First-principles data

Ni-Au compound NiAu3 [P4/mmm, #123], (001) slab; RPA, on RPBE's structures; adsorption energy of CO in the random phase approximation -0.22 eV
Ho-Ni-Ga compound HoNi5Ga7 [Imm2, #44], (011) slab; RPA, on RPBE's structures; adsorption energy of CO in the random phase approximation -1.15 eV
Zr-Rh-Pd compound Zr2Rh3Pd3 [Pmmm, #47], (001) slab, sites: 2; RPA, on RPBE's structures; adsorption energy of CO in the random phase approximation -1.52 eV
TaP [I41md], (001) surface, sites: 2; RPA, on RPBE's structures; adsorption energy of CO in the random phase approximation -2.46 eV
Ti6GaGe (titanium gallium germanide) [P-6m2, #187], (0001) slab, sites: 1; RPA, on RPBE's structures; adsorption energy of CO in the random phase approximation -2.08 eV
CsCl-type LiAg, (110) slab; RPA, on RPBE's structures (remark: relaxed again to a volume 10% larger than its try's); adsorption energy of CO in the random phase approximation -0.20 eV
BaPd2Ge (barium palladium germanide) [Pmmn, #59], (001) slab; RPA, on RPBE's structures; adsorption energy of CO in the random phase approximation -0.61 eV
Mg-Rh-In compound Mg2Rh3In [P-3m1, #164], (11-20) slab, sites: 2; RPA, on RPBE's structures; adsorption energy of CO in the random phase approximation -1.78 eV
Ce-Ru-Ga compound CeRuGa2 [Cmcm, #63], (111) slab, sites: 2; RPA, on RPBE's structures; adsorption energy of CO in the random phase approximation -1.22 eV
Rh2ZnGe (rhodium zinc germanide) [Fm-3m, #225], (110) slab; RPA, on RPBE's structures; adsorption energy of CO in the random phase approximation -1.33 eV
ErB2C2 [P4/mbm], (001) surface; RPA, on RPBE's structures; adsorption energy of CO in the random phase approximation -2.11 eV
L12 Pt3Ga [Pm-3m], (111) surface; RPA, on RPBE's structures; adsorption energy of CO in the random phase approximation -1.41 eV
Ti3Mo3B4 (titanium molybdenum boride) [Amm2, #38], (011) slab; RPA, on RPBE's structures; adsorption energy of CO in the random phase approximation -2.69 eV
Ca-Pd-Au compound Ca2Pd3Au4 [Fmmm, #69], (001) slab; RPA, on RPBE's structures; adsorption energy of CO in the random phase approximation -0.31 eV
Cu3Au-type PtCu3, (111) slab, sites: 1; RPA, on RPBE's structures; adsorption energy of CO in the random phase approximation -1.38 eV
ScNb2B6 (scandium niobium boride) [P6/mmm, #191], (11-21) slab; RPA, on RPBE's structures; adsorption energy of CO in the random phase approximation -0.93 eV
chalcopyrite BeGeP2, (110) slab, sites: 1; the study of adsorption in the RPA (on RPBE's orbitals and r2SCAN's structures); adsorption energy of CO in the random phase approximation -0.46 eV
WAs2 (tungsten arsenide) [C2/m, #12], (20-1) slab, sites: 1; RPA, on RPBE's structures; adsorption energy of CO in the random phase approximation -0.68 eV
TiWC2 (titanium tungsten carbide) [R-3m, #166], (10-14) slab; RPA, on RPBE's structures; adsorption energy of CO in the random phase approximation -0.70 eV
Ti4BN2 [Cmcm, #63], (001) slab; RPA, on RPBE's structures; adsorption energy of CO in the random phase approximation -2.62 eV
Zr3Si2 (zirconium silicide) [P4/mbm, #127], (100) slab; RPA, on RPBE's structures; adsorption energy of CO in the random phase approximation -2.71 eV
Nd2CoC (neodymium cobalt carbide) [Immm, #71], (001) slab; RPA, on RPBE's structures; adsorption energy of CO in the random phase approximation -1.91 eV
Li2PdBr4 (lithium palladium bromide) [C2/m, #12], (20-1) slab, sites: 2; the study of adsorption in the RPA (on RPBE's orbitals and r2SCAN+rVV10's structures); adsorption energy of CO in the random phase approximation 0.05 eV
D022 VAl3 [I4/mmm], (112) surface; RPA, on RPBE's structures; adsorption energy of CO in the random phase approximation -1.52 eV